{"compound": "TiOsP", "space_group": "P-62m", "method": "r2SCAN+rVV10", "density of states within about 0.2 eV of the Fermi level [states/eV per atom]": 0.669}
{"compound": "Sc2SnAs", "space_group": "R-3m", "method": "HSE06 hybrid DFT", "density of states within about 0.2 eV of the Fermi level [states/eV per atom]": 0.289, "mean Fermi velocity [10⁵ m/s]": 6.427}
{"compound": "TiZr5C3", "space_group": "R3", "method": "GGA-PBEsol", "density of states within about 0.2 eV of the Fermi level [states/eV per atom]": 0.719, "shear modulus (Hill average) [GPa]": 53.70, "Young's modulus (Hill average) [GPa]": 140.3, "elastic constant C11 [GPa]": 290.3, "elastic constant C12 [GPa]": 54.58, "elastic constant C13 [GPa]": 48.53}
{"compound": "ZrAg5Sb", "space_group": "P4/mmm", "method": "AM05", "density of states within about 0.2 eV of the Fermi level [states/eV per atom]": 0.656}
{"compound": "MgCu6In", "space_group": "P-6m2", "method": "HSE06 hybrid DFT", "density of states within about 0.2 eV of the Fermi level [states/eV per atom]": 0.292}
{"compound": "TaTi3C4", "space_group": "Pm-3m", "method": "DFT-LDA", "density of states within about 0.2 eV of the Fermi level [states/eV per atom]": 0.231}
{"compound": "CrCo2In Heusler alloy", "system": "on the lattice of TiCo2In", "method": "DFT-LDA", "density of states within about 0.2 eV of the Fermi level [states/eV per atom]": 1.385, "mean Fermi velocity [10⁵ m/s]": 1.163, "spin polarisation near the Fermi level [%]": 81.08, "largest spin moment on one atom [μB]": 1.712}
{"compound": "BaPt3Ag2", "space_group": "P6/mmm", "method": "rSCAN", "density of states within about 0.2 eV of the Fermi level [states/eV per atom]": 0.299}
{"compound": "TaIr2Cu", "space_group": "P4/mmm", "method": "SG4", "density of states within about 0.2 eV of the Fermi level [states/eV per atom]": 0.191, "mean Fermi velocity [10⁵ m/s]": 5.557, "Drude plasma energy (mean over directions) [eV]": 3.535, "Drude plasma energy (in the basal plane) [eV]": 3.664, "Drude plasma energy (along c) [eV]": 3.263, "resistivity times mean free path, ρλ (mean over directions) [10⁻¹⁶ Ω m²]": 26.06}
{"compound": "Ag8Al", "space_group": "I4/mmm", "system": "+3% biaxial strain in the (110) plane", "method": "r2SCAN meta-GGA", "density of states within about 0.2 eV of the Fermi level [states/eV per atom]": 0.267, "energy relative to the unstrained cell [meV/atom]": 7.033, "mean in-plane stress, positive in tension [GPa]": 1.471}
{"compound": "SrAg2P4", "space_group": "I4/mmm", "system": "on the lattice of SrPd2P4", "method": "DFT-LDA", "density of states within about 0.2 eV of the Fermi level [states/eV per atom]": 0.375}
{"compound": "1T-TaSe2", "space_group": "P-3m1", "system": "+1% uniaxial strain along [1-100]", "method": "GGA-PBEsol", "density of states within about 0.2 eV of the Fermi level [states/eV per atom]": 0.540, "mean Fermi velocity [10⁵ m/s]": 5.064}
{"compound": "Ru5PdSi4", "space_group": "P4/mmm", "system": "on the lattice of Ru5GeSi4", "method": "MS2", "density of states within about 0.2 eV of the Fermi level [states/eV per atom]": 0.650}
{"compound": "HfTaNbC3", "space_group": "P3m1", "system": "-1.2% biaxial strain in the (11-20) plane", "method": "GGA-PBEsol", "density of states within about 0.2 eV of the Fermi level [states/eV per atom]": 0.285, "Drude plasma energy (mean over directions) [eV]": 5.802, "resistivity times mean free path, ρλ (mean over directions) [10⁻¹⁶ Ω m²]": 10.94, "energy relative to the unstrained cell [meV/atom]": 6.524, "mean in-plane stress, positive in tension [GPa]": -8.006}
{"compound": "WMoPtNi", "space_group": "Pmmm", "method": "DFT-LDA", "density of states within about 0.2 eV of the Fermi level [states/eV per atom]": 0.869, "mean Fermi velocity [10⁵ m/s]": 3.542}
{"compound": "ScSbSe", "space_group": "I4/mmm", "system": "on the lattice of ScAsSe", "method": "HSE06 hybrid DFT", "remark": "doubtful: the k-mesh, or the interpolation on it, may be too coarse", "density of states within about 0.2 eV of the Fermi level [states/eV per atom]": 0.041}
{"compound": "Sr2Fe2OS2Br2", "space_group": "I4/mmm", "method": "GGA-PBEsol", "density of states within about 0.2 eV of the Fermi level [states/eV per atom]": 0.478, "spin polarisation near the Fermi level [%]": -61.40, "largest spin moment on one atom [μB]": 3.260}
{"compound": "Co2InGe2", "space_group": "P-3m1", "method": "GGA-PBEsol", "density of states within about 0.2 eV of the Fermi level [states/eV per atom]": 0.350, "shear modulus (Hill average) [GPa]": 46.83, "Young's modulus (Hill average) [GPa]": 126.0, "elastic constant C11 [GPa]": 174.3, "elastic constant C12 [GPa]": 94.51, "elastic constant C13 [GPa]": 95.06}
{"compound": "Sn2SiC", "space_group": "P3m1", "system": "+2% uniaxial strain along [0001], other dimensions held", "method": "r2SCAN meta-GGA", "density of states within about 0.2 eV of the Fermi level [states/eV per atom]": 0.167}
{"compound": "PtRh2Cd", "space_group": "Cmmm", "system": "on the lattice of PtRh2Zn", "method": "r2SCAN+SOC", "density of states within about 0.2 eV of the Fermi level [states/eV per atom]": 0.833, "mean Fermi velocity [10⁵ m/s]": 4.423}
{"compound": "Fe2Ga2S5", "space_group": "P-3m1", "method": "rVV10", "remark": "not the ground state; doubtful", "density of states within about 0.2 eV of the Fermi level [states/eV per atom]": 0.840}
{"compound": "MnGa2", "space_group": "P4/mmm", "method": "WC", "density of states within about 0.2 eV of the Fermi level [states/eV per atom]": 0.449, "mean Fermi velocity [10⁵ m/s]": 4.206, "spin polarisation near the Fermi level [%]": -2.70, "largest spin moment on one atom [μB]": 1.637}
{"compound": "LaOsSi3", "space_group": "I4mm", "system": "-3% biaxial strain in the (001) plane, other dimensions held", "method": "rev-vdW-DF2", "density of states within about 0.2 eV of the Fermi level [states/eV per atom]": 0.373, "energy relative to the unstrained cell [meV/atom]": 29.93, "mean in-plane stress, positive in tension [GPa]": -9.330}
{"compound": "Ru2AlSi2", "space_group": "P-3m1", "method": "HSE06 hybrid DFT", "density of states within about 0.2 eV of the Fermi level [states/eV per atom]": 0.447}
{"compound": "IrRhCdPb", "space_group": "F-43m", "system": "on the lattice of IrRhCdGa", "method": "HSE06 hybrid DFT", "density of states within about 0.2 eV of the Fermi level [states/eV per atom]": 0.416, "mean Fermi velocity [10⁵ m/s]": 5.226}
{"compound": "YInSc2Te2", "space_group": "P4mm", "system": "+0.8% biaxial strain in the (001) plane", "method": "GGA-PBEsol", "density of states within about 0.2 eV of the Fermi level [states/eV per atom]": 0.974, "energy relative to the unstrained cell [meV/atom]": 0.553, "mean in-plane stress, positive in tension [GPa]": 0.622}
{"compound": "WRu2Ir", "space_group": "P4/mmm", "method": "r2SCAN meta-GGA", "density of states within about 0.2 eV of the Fermi level [states/eV per atom]": 0.659, "mean Fermi velocity [10⁵ m/s]": 5.053, "Drude plasma energy (mean over directions) [eV]": 6.239, "Drude plasma energy (in the basal plane) [eV]": 6.284, "Drude plasma energy (along c) [eV]": 6.150, "resistivity times mean free path, ρλ (mean over directions) [10⁻¹⁶ Ω m²]": 7.653}
{"compound": "CuGeBiTe", "space_group": "R3m", "method": "HSE06 hybrid DFT", "density of states within about 0.2 eV of the Fermi level [states/eV per atom]": 0.083}
{"compound": "InGa3N3As", "space_group": "P3m1", "system": "on the lattice of InAl3N3As", "method": "HSE06 hybrid DFT", "density of states within about 0.2 eV of the Fermi level [states/eV per atom]": 0.058}
{"compound": "Ca2ScC3", "space_group": "Immm", "system": "on the lattice of Ca2ScO3", "method": "rSCAN", "density of states within about 0.2 eV of the Fermi level [states/eV per atom]": 1.030}
{"compound": "SrMgAl2Ge2", "space_group": "P-3m1", "method": "SCAN", "density of states within about 0.2 eV of the Fermi level [states/eV per atom]": 0.279}
{"compound": "TaNb3C2As2", "space_group": "P3m1", "system": "on the lattice of TaNb3C2P2", "method": "WC", "density of states within about 0.2 eV of the Fermi level [states/eV per atom]": 0.309}